DFT results

Calculations on the reaction [C8H17O3P]H* + Ru(EtCp)2 → [C8H17O3P]Ru(EtCp)* + EtCpH (Ru(EtCp)2 = bis(ethylcyclopentadienyl)ruthenium) at a full inhibitor layer of octylphosphonic acid (bound by OctPO3H2 + OH* → PC8H18O3* + H2O; 4.1 per nm²), less one molecule per cell, on amorphous SiO₂ surface with an OH density of 4.1 nm⁻² (A = 1.45 nm² per cell) with optB88-vdW//r²SCAN+rVV10 (remark: not checked against measurements; a higher saddle may lie on the way; from a constrained structure, not a true saddle; one patch of a glass that a learned potential made; the reference layer relaxed to a lower form; the slab has a lower form) yield a transition-state energy (relative to the separated reactants) of 2.00 eV and an activation barrier (from the adsorbed state) of 3.01 eV. Calculations on RuO4 adsorbed on a full inhibitor layer of butanoic acid (bound by nPrCOOH → C4H7O2* + ½ H2; 6.3 per nm²) on pristine Ru(0001) (in-plane cell area 1.57 nm², pressure of the gas 10 Pa) with transition-state theory on r²SCAN+rVV10 (remark: not checked against measurements; it binds more strongly between the inhibitors; the adsorbed precursor is ionized, so this holds only at about one per cell; with estimated vibrations) yield a log10 of the equilibrium fractional coverage by the intact molecule, ignoring reactions (250 °C) of -4.1. Calculations on the reaction HfCl4 → HfCl3* + Cl* at a full inhibitor layer of aniline (bound by aniline → aniline*; 0.9 per nm²) on non-crystalline Al₂O₃ with an areal fluorine density of 7.2 atoms nm⁻² (A = 1.11 nm² per cell) with rev-vdW-DF2//r²SCAN+rVV10 (remark: not checked against measurements; in the adsorbed product the ligand only bridges to the surface; one patch of a glass that a learned potential made; the slab has a lower form) yield a reaction energy (from the separated reactants to the adsorbed products) of -1.06 eV. With optB88-vdW//r²SCAN+rVV10, we obtain for (cyclopentadienyl)tris(dimethylamido)hafnium adsorbed on a full inhibitor layer of trimethoxy(phenyl)silane (bound by SiPh(OMe)3 + H* → SiC8H11O2* + CH4O; 2.5 per nm²), less one molecule per cell, on amorphous HfO₂ surface with an OH density of 6.7 nm⁻² (A = 1.19 nm² per cell) (remark: not checked against measurements; one patch of a glass that a learned potential made; the reference layer relaxed to a lower form) a molecular adsorption energy (negative if bound) of -1.39 eV. Calculations on the reaction Ru(tmm)(CO)3 → C7H5O3Ru* + H* (by C-H scission; Ru(tmm)(CO)3 = tricarbonyl(trimethylenemethane)ruthenium) on pristine Cu(110) (A = 1.08 nm² per cell) with RPBE//r²SCAN+rVV10 (remark: r2SCAN+rVV10 missed its lab check on barriers; a higher saddle may lie on the way; the adsorbed molecule has a nearly broken bond) yield an activation barrier (from the adsorbed state) of 1.19 eV. With transition-state theory on optB88-vdW//r²SCAN+rVV10, we obtain for bis(N,N'-diisopropylacetamidinato)manganese adsorbed on a-Si₃N₄ with 4.3 NH₂/nm² and 4.3 NH/nm² (A = 2.33 nm² per cell) (remark: not checked against measurements; one patch of a glass that a learned potential made; the adsorbed molecule has a nearly broken bond; the slab has a lower form) a Arrhenius activation energy of molecular desorption (250 °C) of 1.36 eV, a log10 of the rate constant of molecular desorption in s⁻¹ (150 °C) of 5.4, a log10 of the rate constant of molecular desorption in s⁻¹ (250 °C) of 8.5, a log10 of the rate constant of molecular desorption in s⁻¹ (350 °C) of 10.6 and a log10 of the rate constant of molecular desorption in s⁻¹ (450 °C) of 12.1. With transition-state theory on rev-vdW-DF2//r²SCAN+rVV10, we obtain for the reaction C2H5O* + H2O → EtOH + OH* at a full inhibitor layer of ethanol (bound by EtOH + OH* → C2H5O* + H2O; 4.5 per nm²) on hydroxylated m-ZrO₂(-111) slab carrying 4.5 bridging OH per nm² (in-plane cell area 1.33 nm², pressure of the gas 10 Pa) (remark: r2SCAN+rVV10 missed its lab check on layers' densities and losses; a lower path may exist; other bonds change too) a log10 of the net rate per site in s⁻¹, ignoring competing reactions (150 °C) of 2.4, a log10 of the net rate per site in s⁻¹, ignoring competing reactions (250 °C) of 2.9, a log10 of the net rate per site in s⁻¹, ignoring competing reactions (350 °C) of 2.7 and a log10 of the net rate per site in s⁻¹, ignoring competing reactions (450 °C) of 2.5. Calculations on the reaction C8H20NSi* + H2O → SiMe2(nBu)(NMe2) + OH* at a full inhibitor layer of butyl(dimethylamino)dimethylsilane (bound by SiMe2(nBu)(NMe2) → SiC8H20N* + ½ H2; 2.0 per nm²) on pristine W(110) (in-plane cell area 1.48 nm², pressure of the gas 10 Pa) with transition-state theory on r²SCAN+rVV10 (remark: this method missed its lab check on layers' densities and losses; a higher saddle may lie on the way; the loss may only thin the layer) yield a log10 of the net rate per site in s⁻¹, ignoring competing reactions (150 °C) of -4.0, a log10 of the net rate per site in s⁻¹, ignoring competing reactions (250 °C) of -3.1, a log10 of the net rate per site in s⁻¹, ignoring competing reactions (350 °C) of -2.5 and a log10 of the net rate per site in s⁻¹, ignoring competing reactions (450 °C) of -2.0. With rev-vdW-DF2//r²SCAN+rVV10, we obtain for tricarbonyl(trimethylenemethane)ruthenium adsorbed on a full inhibitor layer of benzoic acid (bound by PhCOOH → C7H5O2* + ½ H2; 5.6 per nm²) on TiN(100) (clean surface) (A = 1.78 nm² per cell) (remark: not checked against measurements) a molecular adsorption energy (negative if bound) of -0.33 eV. With rev-vdW-DF2//r²SCAN+rVV10, we obtain for the reaction Hf(MeCp)2Me2 → Hf(MeCp)2Me* + Me* (Hf(MeCp)2Me2 = dimethylbis(methylcyclopentadienyl)hafnium) on bare C54 TiSi₂(001) surface (A = 1.57 nm² per cell) (remark: r2SCAN+rVV10 missed its lab check on barriers; includes a rearrangement of the surface; its electronic state is in doubt; the saddle may be that of another motion; the slab has a lower form) an activation barrier (from the adsorbed state) of 0.36 eV. Calculations on tricarbonyl(trimethylenemethane)ruthenium adsorbed on a full inhibitor layer of butanethiol (bound by BuSH → C4H9S* + ½ H2; 5.0 per nm²) on Mo(110) with a (2×1) overlayer of 0.5 ML O in threefold hollow sites (A = 1.82 nm² per cell) with transition-state theory on optB88-vdW//r²SCAN+rVV10 (remark: not checked against measurements; with estimated vibrations) yield a log10 of the rate constant of molecular desorption in s⁻¹ (150 °C) of 10.1, a log10 of the rate constant of molecular desorption in s⁻¹ (250 °C) of 11.6 and a log10 of the rate constant of molecular desorption in s⁻¹ (350 °C) of 12.5. With transition-state theory on r²SCAN+rVV10, we obtain for the reaction MoCl5 → MoCl4* + Cl* at a full inhibitor layer of aniline (bound by aniline + OH* → C6H6N* + H2O; 3.3 per nm²), less one molecule per cell, on OH-terminated hexagonal La₂O₃(0001) at a coverage of 10.0 OH nm⁻² (in-plane cell area 1.20 nm², pressure of the gas 10 Pa) (remark: not checked against measurements; a product has no bond to the surface, and might desorb; a surface atom is drawn up, over an unknown barrier; from a constrained structure, not a true saddle; other bonds change too; the slab has a lower form; the surface has many forms, and lower ones may exist; with estimated vibrations) a log10 of the reverse rate constant in s⁻¹ (400 °C) of 6.8.